formula	symmetry	system	functional	remark	result
cubic intermetallic Mo3Ni	Pm-3m	-	SCAN	doubtful: it includes the strain energy of another functional's geometry	ΔH_f 0.16 eV atom⁻¹
AlS (aluminum sulfide)	-	sheet	optB88-vdW	-	ionization energy 6.28 eV
ReSeTe	-	sheet	GGA-PBE	-	N(E) within ~0.2 eV of E_F 0.811 states/eV per atom
orthorhombic VTiSi2 (vanadium titanium silicide)	Cmmm	-	PET-MAD-S 1.6 (machine-learned potential)	-	volume 13.6 Å³/atom
orthorhombic intermetallic PtAgCuCo	Pmmm	-	PET-OMat-S (machine-learned potential)	-	ΔH_f 0.15 eV atom⁻¹
hexagonal ZrSiC2	P6_3mc	(0001) biaxial strain, ε = -3%	PBE0	-	calculated E_g 2.09 eV
cubic ordered NaBr0.75Cl0.25	Pm-3m	-	GGA-PBEsol	-	volume 25.1 Å³/atom
cubic intermetallic Pd2AgAu	Fm-3m	-	GGA-PBEsol	doubtful	N(E) within ~0.2 eV of E_F 0.555 states/eV per atom; mean Fermi speed 3.524 10⁵ m/s